Within r²SCAN, monoclinic Cs₂NaTaS₄ in P2₁/m, monoclinic is found to have a crystallographic density Dx of 3.75 g cm⁻³, an E_compound − E_competing phases of -15 meV per atom and a cohesive energy of the solid of 4.27 eV/atom. cubic LiMg₂Tl in Fm-3m, cubic was studied in r²SCAN, where its total magnetic moment per atom equals 0.00 μB per atom. Pb2HgF6 in P-62m was studied in r²SCAN, where its theoretical energy band gap equals 2.82 eV. Within r2SCAN+rVV10, Rb3NbTe4 in I-43m is found to have a V/N of 41.6 Å^3/atom. orthorhombic NiTeO₃·H₂O in Pmn2₁, orthorhombic was studied in r2SCAN+U, where its formation enthalpy equals -1.16 eV/atom. VCo4Be5 in P4/mmm was studied in r²SCAN, where its formation enthalpy equals -0.16 eV/atom. Within GGA-PBE, rhombohedral NaAgBr₂ in R-3m, rhombohedral is found to have a theoretical Eg (direct) of 2.21 eV. triclinic (N₂S₃)(AsF₆)₂ in P1, triclinic was studied in r2SCAN+D3, where its total magnetic moment per atom equals 0.00 μB per atom.